MoO2(acac)2 adsorbed on Mo(321) precovered with 1.2 acac per nm² (1.67 nm² cell, acac: acetylacetonate) was studied in r2SCAN+rVV10//rev-vdW-DF2 (remark: the same calculation in rev-vdW-DF2 missed its lab check on clean surfaces), where its adsorption energy, with more negative values meaning stronger binding equals -7.00 eV.
A C atom (in C12H33HfN4; bonded to 3 H and N; C-N 1.46 Å; one of 3 alike) of reacted Hf(NEtMe)4 (turned into C12H33HfN4 (with H from the slab, on Hf and O)) on hydroxyl-terminated monoclinic HfO$_2$ (-111) (terminal OH: 2.3 nm⁻², bridging OH: 2.3 nm⁻², H$_2$O: 2.3 nm⁻²) (at a coverage of 0.76/nm²) was studied in r2SCAN ΔSCF on r2SCAN+rVV10 geometries (remark: not checked against measurements; other products may be lower), where its C 1s core-level shift (CLS) vs. C bonded to 3 H and N in gas-phase TEMAH, averaged over 4 such atoms equals -0.61 eV, its initial-state effect on the C 1s CLBE shift, referenced to C bonded to 3 H and N in Hf(NEtMe)4 vapor, mean over 4 such atoms equals 0.24 eV and its final-state (screening) contribution to the C 1s core-level shift relative to C bonded to 3 H and N in gaseous Hf(NEtMe)4, a mean over 4 such atoms equals -0.85 eV.
Within HSE06, the C$_\text{N}$–Hf$_\text{Al}$ pair in aluminium nitride (AlN) (lowest formation energy configuration for each q) (remark: not checked against measurements) is found to have a (0/1−) defect level above the top of the valence band of 5.57 eV, a pressure derivative of the (0/-1) level position above the valence-band maximum of 15 meV/GPa and a pressure coefficient of the depth of the (0/-1) charge transition level below the conduction band edge of 29 meV/GPa.
MoO$_2$Cl$_2$ on the bare TaC(100) surface (non-dissociative adsorption, θ = 0.78 nm⁻²) was studied in r2SCAN+rVV10, where its deformation energy of the surface equals 1.75 eV, its deformation energy of the adsorbate equals 5.48 eV, its interaction energy (E$_{int}$) of the distorted fragments, adsorbate and surface equals -12.75 eV, its change in nonlocal dispersion energy on adsorption equals -0.62 eV, its ΔE$_{ZPE}$ on adsorption equals 0.02 eV and its ω$_{max}$ of the adsorbate (harmonic) equals 670 cm^-1.
Within RPBE on r2SCAN geometries, vacancy-assisted ruthenium migration in tantalum diboride (TaB$_2$) (No. 191) (occupying the Ta lattice site, associated with a missing Ta atom) (remark: the same calculation in r2SCAN missed its lab check) is found to have a diffusion activation energy at constant vacancy concentration of 4.61 eV.
Ru(CH$_2$CHCHCH$_2$)(CO)$_3$* on H-precovered Ru(0001), 10.1 H nm⁻² (surface cell area 1.59 nm²) was studied in rev-vdW-DF2 (remark: a ligand is bound by another atom than usual; the search may have missed a lower arrangement of the layer), where its net QTAIM charge on the adsorbate equals -0.92 e, its adsorption-induced work function change equals -0.29 eV and its ω$_{max}$ of the adsorbate (harmonic) equals 3113 cm^-1.
Within r2SCAN, a Zn atom (bonded to 4 O; 3.49 Å from the defect) at an O vacancy holding two H (charge +2; as one H on metal and a hydroxyl; the missing O was bonded to 1 Ga and 3 Zn; nearest metals Ga at 1.6 Å, Zn at 2.1 Å, Zn at 2.1 Å, Zn at 2.6 Å and In at 3.4 Å) in amorphous mixed oxide of indium, gallium and zinc in the atomic proportions 1:3:6 (remark: such values missed their lab check; a learned potential made the glass) is found to have a ⁶⁷Zn quadrupolar coupling constant C_Q of 13.8 MHz and a η (EFG) of 0.45.
Within PBE0-D3(BJ)/SMD//B3LYP-D4, reaction of Sn(OH)$_3$-OGa(OH)$_2$(H$_2$O) with HF in water breaking the Sn-O bond (cluster model of an In, Ga, Zn or Sn oxide such as IGZO or ITO) (microsolvated by 3 extra waters, 1 mol/L etchant, metal binds the entering ligand first) (remark: this method missed its lab check; includes the metal's uptake of water; the metal may hold too few waters; forms with a further bridge, which can be much lower, were left out) is found to have a ΔG‡(TS1) vs. separated reactants (Sn–F formation + H transfer, 25 °C) of -30.6 kJ mol⁻¹ and a ΔG‡ of the second TS (Sn–O scission with H transfer, 25 °C) measured from the separated reactants of -39.0 kJ mol⁻¹.
Within PBE0-D3(BJ) on r2SCAN+rVV10 geometries, the reaction W-O + HCl → W-Cl + H-O of one molecule with one W-O bond in amorphous WO3 (at one 1.76 Å bond picked for a low product, with the attacked W bonded to 5 O, and the leaving O to 2 W at an angle of 126° to the bond) (remark: a learned potential made the glass; its cells are open ones, with large voids; the molecule splits at another bond first) is found to have a theoretical E$_g$ (supercell, Γ, product state) of 4.18 eV.
The band of the symmetric Si-C stretch of CH3 bonded to Si (mixed with the motion of the slab's own bonds; symmetric Si-O stretch of O bonded to two Si; one mode per cell) at the reacting site after the step O-H* + SiMe3(NMe2) → O-SiMe2(NMe2)* + CH4 on a-SiO$_2$ terminated by OH at an areal density of 4.1 nm⁻² (cell area 1.5 nm²) was studied in PBEsol (remark: not checked against measurements; one small patch, and a learned potential made the glass; the product may have lower forms; less sure, as it couples to atoms that were held; rough, from few k-points), where its I$_{IR}$ per cell (in-plane, x + y) equals 22 km/mol.
monolayer AlInS$_3$ in the α-In$_2$Se$_3$ structure with atomic sequence S–Al–S–In–S from bottom to top (reaction coordinate s = path length over all atoms, coherent switching at fixed lattice starting with the fourfold metal below and sixfold above, polar form: fourfold metal below) was studied in r2SCAN+rVV10 (remark: not checked against measurements), where its electrostatic potential difference Δφ at reaction coordinate s = 0.34 Å, vacuum above minus below equals -1.96 V, its electrostatic potential difference Δφ at reaction coordinate s = 0.68 Å, vacuum above minus below equals -1.84 V, its electrostatic potential difference Δφ at reaction coordinate s = 1.13 Å, vacuum above minus below equals -1.57 V, its electrostatic potential difference Δφ at reaction coordinate s = 1.48 Å, vacuum above minus below equals -1.30 V, its electrostatic potential difference Δφ at reaction coordinate s = 1.85 Å, vacuum above minus below equals -0.90 V and its electrostatic potential difference Δφ at reaction coordinate s = 2.25 Å, vacuum above minus below equals -0.33 V.
perovskite CaTiO$_3$ with 2 Ca replaced by La and 2 Ti by Al in a supercell of 8 formula units (one SQS realization, zero-stress geometry, s.g. P1, a ≤ b ≤ c in pseudocubic notation) was studied in LDA (remark: the same calculation in r2SCAN+rVV10 missed its lab check; the perovskite cell's tilts and polarity may come from its cation order; the cell is polar, so this may be a frozen ferroelectric's response), where its soft-mode frequency ω$_s$ in the c direction equals 97 cm^-1.
Within DD-r2SCAN, the B$_\text{Si}$–Ti$_\text{Hf}$ pair in hafnium orthosilicate (HfSiO$_4$) (No. 141) (lowest formation energy configuration for each q) (remark: the pair may not be bound; its two charges lie on unlike sites or axes; not checked against measurements) is found to have a (1−/2−) defect level above the top of the valence band of 4.87 eV, a pressure derivative of the (-1/-2) level position above the valence-band maximum of 35 meV/GPa and a pressure coefficient of the depth of the (-1/-2) charge transition level below the conduction band edge of -11 meV/GPa.
The Pt$_\text{Si}$–Li$_\text{i}$ pair in elemental silicon (Si) (charge 0, spin 1/2, about C1 symmetry, nucleus: Si with 4 Si at 2.35 to 2.36 Å, 5.96 Å from the atom with the most spin, mean of 2 alike) was studied in HSE06 (remark: the ground state is unsure; the isotropic part lacks core polarization), where its ²⁹Si HFC A$_{xx}$ (principal value of smallest magnitude) equals -21.0 MHz, its ²⁹Si A-tensor principal component of second-largest magnitude equals -21.6 MHz and its largest-magnitude principal value of the ²⁹Si hyperfine tensor equals -33.3 MHz.
Within ωB97X-D3(BJ), the transition state of the gas-phase reaction Hf(MeCp)2(CH3)2 + Si(OH)2(OSiH3)2 → Hf(OSi(OH)(OSiH3)2)(MeCp)2(CH3) + CH4 (singlet path; second reactant: a molecular model of a geminal silanol; surface modeled: silica) is found to have a d(H–C) of the forming bond of 1.58 Å and a Mayer bond order of the forming H-C bond of 0.28.
Within r2SCAN+rVV10, the reaction O-H* + Al(acac)3 → O-Al(acac)2* + Hacac (first ligand exchange) on hydroxylated α-Al2O3(0001), with 15.3 bridging OH per nm² (1.37 nm² cell) (remark: other bonds change too) is found to have a theoretical post-reaction bandgap of the thin slab with surface states included and any volatile product desorbed of 3.15 eV.
The band of the umbrella of CH3 bonded to two Zn (mixed with the umbrella of CH3 bonded to Ga; one mode per cell) at the reacting site after the step AlMe2* → AlMe* + Me* (earlier: AlMe3 monomer dissociates at its bond to Me) on bare surface of amorphous InGaZnO$_4$ (cell area 1.2 nm²) was studied in rev-vdW-DF2 (remark: not checked against measurements; one small patch, and a learned potential made the glass; the product may have lower forms), where its out-of-plane IR intensity per cell equals 0.5 km/mol.
Within r2SCAN with a full core hole, an O atom (of a hydroxyl; neighbours Zn at 2.06 Å (which has 4 O), Zn at 2.07 Å (4 O), Zn at 2.12 Å (4 O); H at 0.972 Å; 0.97 Å from the defect) at interstitial H (charge +1; as a hydroxyl; nearest metals Zn at 2.3 Å, Zn at 2.4 Å, Zn at 2.5 Å, Zn at 2.8 Å and In at 3.3 Å) in amorphous InZnO_x (In/Zn = 1/3) (spectrum broadened by 1 eV, photon energies calibrated using the experimental ZnO peak) (remark: such values missed their lab check; a learned potential made the glass; includes a lasting rearrangement of the glass) is found to have an O K-edge absorption threshold (taken at a cross-section of 0.25 Mb) of 533.42 eV, a spectral centroid E$_c$ of the oxygen K-edge absorption in the range 528 to 548 eV of 539.22 eV, an energy position of peak 1 of 3 in the O K-edge X-ray absorption near-edge structure of 535.5 eV, an energy position of oxygen K-edge XANES peak 2 of 3 of 539.0 eV and an E$_{peak}$ (O K-edge absorption, peak 3 of 3) of 544.9 eV.
an N vacancy near the interface of Si$_3$N$_4$ on the polar faces of GaN (6.0 Å into the GaN from interface 2, the N face, (000-1), of GaN against Si3N4, at a site bonded to 4 Ga, Fermi level at the VBM of GaN, against N2 molecules) was studied in HISS (remark: one site in one model; not checked against measurements), where its formation energy of the defect with charge q = +3 equals -0.58 eV, its formation energy of the defect with charge q = +2 equals 0.28 eV, its formation energy of the defect with charge q = +1 equals 1.10 eV, its formation energy of the defect with charge q = 0 equals 4.55 eV and its formation energy of the defect with charge q = -1 equals 8.09 eV.
The point defect Mn$_\text{Sn}$ in rutile stannic oxide (charge -1, spin 2, about C2h symmetry, nucleus: O with 2 Sn at 2.04 Å and 1 Mn at 2.05 Å, 2.05 Å from the atom with the most spin, mean of 2 alike) was studied in HSE06, where its ¹⁷O isotropic hyperfine coupling constant equals -7.21 MHz, its ¹⁷O anisotropic HFCC A$_{aniso}$ (A∥ = A$_{iso}$ + 2A_aniso) equals 0.41 MHz, its ¹⁷O quadrupole coupling constant equals 6.53 MHz, its quadrupole asymmetry parameter equals 0.21, its ∫(ρ↑ − ρ↓) dV over the atom's Voronoi cell equals 0.021 electrons and its s contribution to the site's PAW-sphere spin magnetisation equals 0.003 electrons.
Within r2SCAN on HSE06 geometries, the Mg$_\text{B}$–H$_\text{i}$ pair in hexagonal boron nitride (at the measured lattice, charge +1, spin 1/2, about C1 symmetry, nucleus: B with 3 N at 1.44 to 1.45 Å, 1.44 Å from the atom with the most spin) (remark: in a test radical the isotropic part was over 25% off the all-electron value) is found to have an isotropic ¹¹B hyperfine coupling constant of -15.2 MHz and a ¹¹B anisotropic hyperfine constant b (A∥ = a + 2b) of 4.50 MHz.
Within optB88-vdW//rev-vdW-DF2, the reaction Ti(N(CH3)2)2Cl2* + SiI3* → Ti(N(CH3)2)2Cl* + SiClI3* on Si/Ti-terminated C54-TiSi2(131) (axes a < b < c) (remark: the same calculation in rev-vdW-DF2 missed its lab check; close to its periodic image, so may depend on the cell's size; the barrier may be far too high, as the top wasn't joined to the reactant; no saddle, as the path falls straight to the products; a reactant or product has no intact minimum) is found to have a maximum energy along the proposed reaction path, relative to the separately adsorbed reactants of 1.38 eV.
Within PBEsol + Landauer transport, Mg_Sc substitution at the Σ5 (310)[001] STGB in Cu3Au-type Al$_3$Sc (boundary loaded with 1.89 solute atoms per nm²) (remark: the same calculation in r2SCAN missed its lab check on pure metals' clean boundaries; may not be converged) is found to have a RA_doped − RA_clean of -0.090 fΩ m², an area-normalized resistance of 1.67 fΩ m², a ⟨R⟩, average electron reflection probability of 49.3 % and a Landauer G/A of 0.2947 ×10¹⁵ S/m².
The N$_\text{O}$–S$_\text{O}$ pair in monoclinic gallia (charge +3, on the O site with 3 Ga at 1.84 to 1.94 Å, atom: S with 1 N at 1.62 Å, 1 O at 1.66 Å and 2 Ga at 2.36 to 2.46 Å, part of the defect) was studied in r2SCAN, where its ground-state partial charge on sulfur from Bader analysis equals 0.93 e.